First-principles data

Formula & Case & Method & Remark & Result \\
\hline
HCO(a) → CH(a) + O(a) on the Mo(321) facet & - & harmonic transition-state theory on r2SCAN+rVV10//rev-vdW-DF2 & the same calculation in rev-vdW-DF2 missed its lab check on barriers & log10 of the forward rate constant in s⁻¹ (200 °C) 10.6; log10 of the forward rate constant in s⁻¹ (300 °C) 11.0; log10 of the forward rate constant in s⁻¹ (400 °C) 11.3; log10 of the backward rate constant in s⁻¹ (300 °C, per site at unit coverages) -4.5 \\
the reaction Ir(cod)(Cp)* + H* → Ir(cod)* + CpH* on Ir(111) & cod: 1,5-cyclooctadiene & harmonic transition-state theory on RPBE//rev-vdW-DF2 & the path may rise further; only an estimate, as no saddle converged & log10 of the forward rate constant in s⁻¹ (200 °C, per site at unit coverages) -1.5; log10 of the forward rate constant in s⁻¹ (300 °C, per site at unit coverages) 1.0; log10 of the forward rate constant in s⁻¹ (400 °C, per site at unit coverages) 2.8; log10 of the backward rate constant in s⁻¹ (300 °C, per site at unit coverages) -14.0 \\